compound	symmetry	system	method	remark	result	measured
Ag3AsS4(010) covered by TeO2(110)	-	-	r²SCAN+rVV10 with HSE06 band edges	-	valence band offset Ev(TeO2) − Ev(Ag3AsS4) -0.906 eV; conduction band offset Ec(TeO2) − Ec(Ag3AsS4) 1.63 eV	-
WSe2(0001) covered by Ba3Nb2O8(01-15), fit 2	-	-	r²SCAN+rVV10 with HSE06 band edges	-	valence band offset Ev(Ba3Nb2O8) − Ev(WSe2) -2.26 eV; conduction band offset Ec(Ba3Nb2O8) − Ec(WSe2) 2.52 eV	-
Fm-3m Ag(100) on P21/c Ag2SiS3(001)	-	-	r²SCAN+rVV10	this method failed a lab check: work of separation	work of separation W_sep 1.04 J/m2	-
ThSiO4	P2_1/c	(011)-oriented surface	r2SCAN	-	VBM depth below vacuum 7.2 eV	-
Bi2Te3(0001) covered by MgO(100)	-	-	r²SCAN+rVV10 with HSE06 band edges	-	valence band offset Ev(MgO) − Ev(Bi2Te3) -1.34 eV; conduction band offset Ec(MgO) − Ec(Bi2Te3) 5.10 eV	-
SiGe(001)–HfSi interface	-	-	r2SCAN	-	energy per unit interface area 1.69 J/m2	-
monolayer MoSi2N4 on Nb2CS2	-	-	r²SCAN+rVV10 with HSE06 band edges	this method failed a lab check: a barrier's change between two contacts, against spectra	Ec − EF at the interface 1.92 eV; EF − Ev at the interface 0.461 eV	-
Fm-3m MgSe(100) on Pm-3m BaSnO3(100)	-	-	r²SCAN+rVV10 with HSE06 band edges	-	valence band offset Ev(MgSe) − Ev(BaSnO3) 2.38 eV; conduction band offset Ec(MgSe) − Ec(BaSnO3) 2.33 eV	-
Y3Ge4(001) with a Hf(0001) overlayer	-	-	r²SCAN+rVV10	-	work of separation W_sep 2.95 J/m2; minimum distance across the interface d_min 2.71 angstrom; Φ(Hf) − Φ(Y3Ge4) 0.252 eV	-
TiC(100) on ScVO4(110)	-	-	r²SCAN+rVV10 with HSE06 band edges	this method failed a lab check: a barrier's change between two metals on one substrate	Ec − EF at the interface 0.334 eV; EF − Ev at the interface 3.81 eV	-
BaPdO3	Pm-3m	(211)-oriented surface	r2SCAN	-	WF 5.5 eV	-
monoclinic Al2O3(100) with a GaAs(110) overlayer, fit 2	-	-	r²SCAN+rVV10	-	work of separation W_sep 0.294 J/m2; minimum distance across the interface d_min 3.11 angstrom; dipole potential step across the interface -0.352 eV	-
InAs0.75Sb0.25/GaP0.0625Sb0.9375 interface on InAs0.875Sb0.125(001)	-	-	HSE06 + SOC	-	conduction band offset Ec(GaP0.0625Sb0.9375) − Ec(InAs0.75Sb0.25) 0.715 eV; valence band offset Ev(InAs0.75Sb0.25) − Ev(GaP0.0625Sb0.9375) -0.315 eV; computed band gap Eg of InAs0.75Sb0.25 0.0578 eV; computed band gap Eg of GaP0.0625Sb0.9375 0.457 eV	-
CaO2H2(0001) covered by CdZnTe2(112) [zincblende (110)]	-	-	r²SCAN+rVV10 with HSE06 band edges	-	valence band offset Ev(CdZnTe2) − Ev(CaO2H2) 0.702 eV; conduction band offset Ec(CdZnTe2) − Ec(CaO2H2) -3.91 eV	-
Si(110) covered by BaB2Se6(001), fit 2	-	-	r²SCAN+rVV10 with HSE06 band edges	-	valence band offset Ev(BaB2Se6) − Ev(Si) -1.28 eV; conduction band offset Ec(BaB2Se6) − Ec(Si) 0.199 eV	-
BaPdS2(010) with a TaO2(110) overlayer	-	-	r²SCAN+rVV10	-	minimum distance across the interface d_min 2.42 angstrom; dipole potential step across the interface 0.907 eV	-
Sc2O2S(0001) with an Ir3Si(101) overlayer	-	-	r²SCAN+rVV10	-	minimum distance across the interface d_min 1.79 angstrom; dipole potential step across the interface 0.961 eV	-
Cu27Ag13	P1	(111)-oriented surface	r2SCAN	-	surface formation energy 1.3 J/m2	-
SnSe(100) (Pnma) with a Re(0001) overlayer	-	-	r²SCAN+rVV10	this method failed a lab check: work of separation	work of separation W_sep 1.86 J/m2	-
Ti on Si(111)	-	-	r²SCAN with HSE06 band edges	-	Ec − EF at the interface 0.274 eV; EF − Ev at the interface 0.845 eV	Ti on Si: Schottky barrier for electrons 0.5 eV (n-type), Schottky barrier for holes 0.61 eV ((111) face, p-type)
β-W(100) with a Pd(111) overlayer, fit 4	-	-	r²SCAN+rVV10	-	work of separation W_sep 5.38 J/m2; minimum distance across the interface d_min 2.46 angstrom; Φ(Pd) − Φ(W) 0.160 eV	-
CdSe(0001)–WGe2 interface	-	-	r2SCAN	-	energy per unit interface area 0.999 J/m2	-
stack of two NbTe4I monolayers	-	-	r²SCAN+rVV10	this method failed a lab check: work of separation	ideal work of separation 0.282 J/m2	-
monoclinic BiVO4(010) with a Bi2Se3(0001) overlayer	-	-	r²SCAN+rVV10	-	work of separation W_sep 0.311 J/m2; minimum distance across the interface d_min 2.99 angstrom; dipole potential step across the interface -0.459 eV	-
I4/mmm SnF4(001) on F-43m SiGe(110)	-	-	r²SCAN+rVV10 with HSE06 band edges	-	valence band offset Ev(SnF4) − Ev(SiGe) -5.07 eV; conduction band offset Ec(SnF4) − Ec(SiGe) -0.537 eV	-
Sc4In2O	I4/mmm	-	r2SCAN	-	modulus of rigidity 44 GPa; modulus of elasticity 111 GPa	-
Sn(110) on cubic ZrO2(111)	-	-	r²SCAN+rVV10 with HSE06 band edges	this method failed a lab check: a barrier's change between two metals on one substrate	Ec − EF at the interface 1.50 eV; EF − Ev at the interface 3.49 eV	-
AgAlSe2(101) covered by SrSe(100)	-	-	r²SCAN+rVV10 with HSE06 band edges	-	valence band offset Ev(SrSe) − Ev(AgAlSe2) 0.629 eV; conduction band offset Ec(SrSe) − Ec(AgAlSe2) 1.26 eV	-
AlSb(110)–LaSi interface	-	-	r2SCAN	-	energy per unit interface area -0.130 J/m2	-
HfSe2(0001) with a K2Se3(110) overlayer	-	-	r²SCAN+rVV10	-	work of separation W_sep 0.241 J/m2; minimum distance across the interface d_min 3.29 angstrom; dipole potential step across the interface -0.807 eV	-
P21/c Pt5Se4(001) on Pm-3m Ca3PN(110)	-	-	r²SCAN+rVV10	-	minimum distance across the interface d_min 2.26 angstrom; dipole potential step across the interface 3.25 eV	-
MoTe2/BiClTe bilayer	-	-	r²SCAN+rVV10	-	interlayer adhesion energy 14.0 meV/Å²; interlayer separation 3.80 angstrom; interlayer dipole step -0.0108 eV	-